DFT results

formula, space group, system, theory, remark, result
"In-doped layered hexagonal AlN (16.7% of cation sites, layers held flat)", -, "epitaxially strained to the (0001) plane of the wurtzite phase at +2% biaxial strain, single Al40In8N48 SQS", DFT (PBEsol), the same calculation in HSE06 missed its lab check, calculated band gap (counting any defect levels) 2.3 eV
C2H5(ads) → CH3CH(ads) + H(ads) on the Mo(111) surface, -, -, harmonic transition-state theory on rev-vdW-DF2, this method missed its lab check on barriers, "log10 of the forward rate constant in s⁻¹ (200 °C) 6.6; log10 of the forward rate constant in s⁻¹ (300 °C) 7.7; log10 of the forward rate constant in s⁻¹ (400 °C) 8.5; log10 of the backward rate constant in s⁻¹ (300 °C, per site at unit coverages) 5.9"
wurtzite aluminium nitride, -, "Fe_i center, charge state +1, 3 unpaired electrons, free-carrier scattering neglected, defect concentration 1 × 10²⁰ cm⁻³, directionally averaged", PBEsol (partly with r2SCAN force constants) + T-matrix and Boltzmann transport, the same calculation in r2SCAN missed its lab check on dopants that give free carriers; the defect's scattering is probably a little low; leaves out scattering by the defect's spin or reorientation, lattice thermal conductivity at 300 K (free paths limited by boundaries to 20 nm) 25.8 W/(m K); lattice thermal conductivity at 300 K (free paths limited by boundaries to 100 nm) 50.3 W/(m K); lattice thermal conductivity at 300 K (free paths limited by boundaries to 1000 nm) 82.4 W/(m K)
low-density a-InGaZnO4 (ρ = 5.53 g/cm³), -, "O atom (bonded to 2 In and 1 Ga; to 3 In and 1 Ga without the defect; 3.69 Å from the defect) at an O vacancy (charge 0; the missing O was bonded to 2 In and 1 Zn; nearest metals In at 1.6 Å, In at 1.9 Å, Zn at 3.4 Å, Zn at 3.4 Å and Zn at 3.5 Å)", r2SCAN meta-GGA, not checked against measurements; a learned potential made the glass; with the core hole its sign may differ, initial-state O 1s binding-energy shift (relative to its element's mean in the defect-free film) -0.21 eV; initial-state O 1s binding-energy shift (relative to the same atom without the defect) -0.44 eV
anti-aligned van der Waals bilayer of ZrSe2 with an AbC bottom layer and a CbA top layer, -, "out-of-plane pressure of 4 GPa, stacking labeled bottom to top, anions in uppercase", HSE06-D3(BJ) on r2SCAN+rVV10 geometries, "not checked against measurements; sensitive to the layer spacing, which this method didn't relax", energy (enthalpy) relative to AbC AcB stacking 264.99 meV per unit cell
wz-ZnO with a cation-site Cd concentration of 8.33%, -, "single-domain, fully relaxed Zn44Cd4O48 supercell, one special quasi-random structure", HSE06 hybrid DFT, the same calculation in r2SCAN+rVV10 missed its lab check, "piezoelectric constant d33 11.1 pm/V; piezoelectric constant d31 -5.3 pm/V; piezoelectric constant d15 -10.9 pm/V; piezoelectric constant d33,f of a clamped film (along c) 5.75 pm/V"
amorphous Ga-Zn-O with Ga:Zn = 1:5, -, "Zn atom (neighbours O at 1.97, 1.98, 1.99 and 2.00 Å; nearest metal Zn at 2.74 Å; 4.61 Å from the defect) at an O vacancy (charge +1; the missing O was bonded to 1 Ga and 2 Zn; nearest metals Ga at 1.8 Å, Zn at 1.9 Å, Zn at 2.0 Å, Zn at 3.2 Å and Ga at 3.2 Å)", HSE06 on r2SCAN geometries, a learned potential made the glass; this form is never the stable one in HSE06, net s spin on the atom (in its PAW sphere) 0.002 electrons; net p spin on the atom (in its PAW sphere) 0.003 electrons; net d spin on the atom (in its PAW sphere) 0.002 electrons
wurtzite gallium mononitride, P6_3mc, "P_N–Ga_i pair, charge +1, atom: P with 5 Ga at 2.24 to 2.32 Å, part of the defect", HSE06 ΔSCF on r2SCAN geometries, "such values missed their lab check, which had only other elements", core-level P 2p binding-energy shift (relative to P on Ga's site at charge +2) -5.31 eV
gas-phase reaction SiMe3(NHEt) → SiMe3 + NHEt, -, -, a collision-limit estimate on PBE0-D3(BJ), not checked against measurements, log10 of an upper bound on the high-pressure rate constant in s⁻¹ (200 °C) -25.3; log10 of an upper bound on the high-pressure rate constant in s⁻¹ (300 °C) -17.5; log10 of an upper bound on the high-pressure rate constant in s⁻¹ (400 °C) -12.1
clean (0001) surface of hexagonal La2O3, -, "surface O atom (bonded to H and 3 La; 0.4 Å above the adsorbate-free surface's top heavy atom) beside reacted acetic acid (split into C2H3O2 (on La) and H (on O)), θ = 0.83 nm⁻²", r2SCAN ΔSCF on r2SCAN+rVV10 geometries, "its lab check passed, but had no case like this; the substrate's O line converged slowly; other products may be lower; a little less sure, as it converged slowly", core-level O 1s binding-energy shift (relative to the substrate's own line) 2.83 eV; final-state (screening) part of the O 1s shift (relative to the substrate's own line) 1.42 eV
amorphous indium gallium zinc oxide with an atomic ratio of In:Ga:Zn = 2:1:2, -, "O vacancy (charge +1; the missing O was bonded to 2 In, 1 Ga and 1 Zn; nearest metals Ga at 1.8 Å, Zn at 1.9 Å, In at 2.7 Å, In at 2.7 Å and Zn at 3.3 Å)", HSE06 hybrid DFT, not checked against measurements; a learned potential made the glass, energy relative to the mean of the two neighbouring charge states (positive if this form is never stable) 0.71 eV
initially clean monoclinic HfO2(-111) with 0.8 HBr per nm² adsorbed, -, 1.31 nm² surface cell, r2SCAN+rVV10, from a provisional projection, mean ICOHP of the intact back bonds to O before the modification (surface Hf bonded to 1 Br of the added atoms) -4.89 eV; mean ICOHP of the intact back bonds to O after the modification (surface Hf bonded to 1 Br of the added atoms) -4.31 eV
bulk CuCl2, C2/m, etch reaction CuCl2(s) + 2 CH3CN(g) → CuCl2(CH3CN)2(g), r2SCAN+rVV10, -, overall reaction energy per atom removed 0.56 eV
HCl adsorbed on Si-terminated ZrSi2(021) (axes c < a < b), -, -, detailed balance with unit sticking on r2SCAN+rVV10//rev-vdW-DF2, "the same calculation in rev-vdW-DF2 missed its lab check on binding energies; some starts fell apart, so it may be short-lived", log10 of the desorption rate constant in s⁻¹ (200 °C) 12.5; log10 of the desorption rate constant in s⁻¹ (300 °C) 12.8; log10 of the desorption rate constant in s⁻¹ (400 °C) 13.0
NiSi, Pnma, "free-standing 0.77 nm thick (100) film, 12 atomic layers, both faces Si-terminated and cut 0.87 Å above the next Ni layer, with 5.4 F atoms/nm² adsorbed in an ordered layer on the top face", PBEsol on rescaled r2SCAN geometries, -, density of states at the Fermi level (per atom of the conductor) 0.487 states/(eV atom)
"(Al, P) co-doped anatase TiO2 (1 Al_Ti + 1 P_Ti in 8 f.u.)", -, "lowest-energy configuration found, relaxed to zero stress, space group P1, parent anatase axes with a ≤ b, single domain at 0 K and constant strain", DFT (PBEsol), "the same calculation in r2SCAN+rVV10 missed its lab check; the cell is polar, so this may be a frozen ferroelectric's response", "permittivity between fields of ±1 MV/cm (along b) 41.8; polarization induced by 1 MV/cm (along b, in the stiffer sense) 3.60 μC/cm²; energy density stored at 1 MV/cm (along b, in the stiffer sense) 1.77 J/cm³; polarization induced by 1 MV/cm (along b, in the softer sense) 3.63 μC/cm²; energy density stored at 1 MV/cm (along b, in the softer sense) 1.79 J/cm³"
cubic carbon, Fd-3m, Mn_i center, DD-RSH-CAM, a lower state may be missing; this method missed its lab check, highest stable charge 1 e; lowest stable charge -1 e
one-layer-thick 2D MoS2, -, "recoil ejection of S from the surface, kick 50° from the outward normal at a random open azimuth to the S atom, which has 3 S-Mo bonds to the surface and is outermost, 1.40 nm² cell at 0 K", r2SCAN+rVV10 on r2SCAN geometries, not checked against measurements, frozen-atom removal energy (to take neutral S far away with every atom frozen) 6.25 eV
the reaction Ir(CH2CHCH2)3(g) + 21/2 O2(g) → Ir(s) + 9 CO2(g) + 9/2 H2(g) + 3 H2O(g), -, -, r2SCAN+rVV10//rev-vdW-DF2, "this method missed its lab check, putting depositions too far uphill", electronic reaction energy -43.07 eV; reaction free energy with each gas at 1 bar (200 °C) -46.28 eV; reaction free energy with each gas at 1 bar (300 °C) -46.85 eV; reaction free energy with each gas at 1 bar (400 °C) -47.43 eV
amorphous In-Zn-O with In:Zn = 1:3, -, "O atom (bonded to 1 In and 2 Zn; to 1 In and 3 Zn without the defect; 2.95 Å from the defect) at an O vacancy holding one H (charge -1; as H on metal; the missing O was bonded to 1 In and 3 Zn; nearest metals Zn at 1.5 Å, Zn at 2.0 Å, Zn at 2.1 Å, In at 2.1 Å and In at 3.5 Å)", r2SCAN meta-GGA, "such values missed their lab check; a learned potential made the glass; it may ionize in a larger cell; metals trap two of the electrons, and in HSE06 such forms are almost never as stable as charge +1", quadrupole coupling C_Q of ¹⁷O -2.97 MHz; field-gradient asymmetry η 0.82
Cu, Fm-3m, Pb on Cu's site at the coherent twin boundary on (111), r2SCAN meta-GGA, not checked against measurements, "segregation energy (on the site nearest the fault plane, negative if bound) -0.059 eV"
cubic IrAl, Pm-3m, "Zr substituting for Al at the (110) antiphase boundary, displacement vector 1/2[1-11], after lateral displacement from the ideal structure", PBEsol on r2SCAN geometries, not checked against measurements, "segregation energy (on the site nearest the fault plane, negative if bound) -0.619 eV"
bare TiN(100), -, "Hf atom (in Cl2Hf; bonded to 2 Cl, and to N of the surface) of the adsorbed product of the step HfCl3* → HfCl2* + Cl* (earlier: HfCl4 dissociates at its bond to Cl), coverage 0.86 per nm²", r2SCAN on r2SCAN+rVV10 geometries, the product may have lower forms, "Bader charge of Hf (ground state) 1.40 e; Bader charge of Hf (with the core hole, counting its charge) 1.15 e; adsorbate's gain of Bader electrons with the core hole (which overstates the charge transfer) 1.16"
clean Cu(111) vs. amorphous SiO2 with 4.1 OH/nm², -, "initial uptake of bis(cyclopentadienyl)cobalt after the inhibitor butanethiol (100 Pa; a layer with a one-molecule gap in each cell wherever it stays), under 10 Pa of precursor", transition-state theory on rev-vdW-DF2//r2SCAN+rVV10 (no better than guessing on published processes), "this method missed its lab check on sticking probabilities; first steps on ideal surfaces, not a film's selectivity; one patch of a glass that a learned potential made; the slab has a lower form; this approach missed its lab check on selectivity; uptake on Cu(111) is rough", log10 of the uptake rate on Cu(111) over that on SiO2 (150 °C) -14.9; log10 of the uptake rate on Cu(111) over that on SiO2 (250 °C) -13.3
"TiO2 (anatase, 16 f.u.) with 1 of the Ti sites occupied by Mg and 1 of the O sites vacant", -, "lowest-energy config. found, stress σ = 0", DFT-LDA, the same calculation in r2SCAN+rVV10 missed its lab check; these methods wrongly put other TiO2 phases below rutile, energy relative to the rutile phase -10.9 meV per formula unit
isolated neutral W–Pb diatomic system, -, "lowest electronic state found, classical scattering, repulsive part of the potential, Pb projectile on a stationary W target, lab-frame energy", scalar-relativistic r2SCAN, not checked against measurements, nuclear stopping cross section (at 213 eV) 637 eV Å²; nuclear stopping cross section (at 638 eV) 1250 eV Å²; nuclear stopping cross section (at 2127 eV) 2440 eV Å²; nuclear stopping cross section (at 6381 eV) 4260 eV Å²
gas-phase reaction Mo(cyclo[CH2CHCHCHCHCHCH])(CO)2 + Si(OH)(NH2)3 → MoH(cyclo[CH2CHCHCHCHCHCH])(OSi(NH2)3)(CO)2, -, second reactant: a molecular model of a silanol on nitride; surface modeled: silicon nitride, PW6B95-D3(BJ)//ωB97X-D3(BJ), not checked against measurements, "activation enthalpy at 298 K (from separated reactants, singlet path) 7.0 kJ/mol"
amorphous indium gallium zinc oxide with an atomic ratio of In:Ga:Zn = 1:1:4, -, "O atom (bonded to 1 In, 1 Ga and 2 Zn at 1.86 to 2.46 Å), pristine structure from quench run 4", HSE06 on r2SCAN geometries, such values missed their lab check; a learned potential made the glass, quadrupole coupling C_Q of ¹⁷O -3.12 MHz
sp²-bonded amorphous phase of BN, -, "reaction B-N + H2 → B-H + H-N of one molecule with one B-N bond, for one 1.44 Å B–N linkage taken as typical, its attacked B having 3 bonds to N and its outgoing N bridging 3 B at 110° and 119° to the linkage, computed at the transition state", r2SCAN+rVV10, the glass is a bond-switching model; other bonds change too, imaginary wavenumber with the rest of the glass held still 1230 cm-1; distance from the attacked B to the leaving N 1.65 Å; distance from the attacked B to the molecule's attacking H 1.29 Å; distance from the molecule's attacking H to the transferred H 1.00 Å; distance from the leaving N to the transferred H 1.43 Å
Ta(C2H4)Br4* dissociation to TaBr4* + C2H4* on Al3Ta(110)-Al, -, -, harmonic transition-state theory on r2SCAN+rVV10//rev-vdW-DF2, the same calculation in rev-vdW-DF2 missed its lab check on barriers, "log10 of the forward rate constant in s⁻¹ (200 °C) 6.8; log10 of the forward rate constant in s⁻¹ (300 °C) 8.0; log10 of the forward rate constant in s⁻¹ (400 °C) 8.8; log10 of the backward rate constant in s⁻¹ (300 °C, per site at unit coverages) 3.6"
wurtzite CoO(0001) with 5.7 bridging OH per nm² (a model of cobalt's native oxide), -, "tricarbonyl(2,3-dimethylbutadiene)ruthenium adsorbed, 1.40 nm² cell, gas at 10 Pa", transition-state theory on r2SCAN+rVV10, not checked against measurements, "log10 of the equilibrium fractional coverage by the intact molecule, ignoring reactions (250 °C) -7.1"
amorphous In-Ga-Zn oxide (In:Ga:Zn = 1:1:2), -, "O atom (neighbours Zn at 1.89 Å (which has 3 O), Zn at 1.95 Å (4 O), In at 2.14 Å (5 O); 3.33 Å from the defect) at an O vacancy (charge +1; the missing O was bonded to 1 In, 1 Ga and 2 Zn; nearest metals Zn at 1.8 Å, Zn at 2.1 Å, In at 2.1 Å, Ga at 2.4 Å and Zn at 3.5 Å)", r2SCAN meta-GGA, a learned potential made the glass; it may ionize in a larger cell; this form is never the stable one in HSE06, net s spin on the atom (in its PAW sphere) 0.005 electrons; net p spin on the atom (in its PAW sphere) 0.049 electrons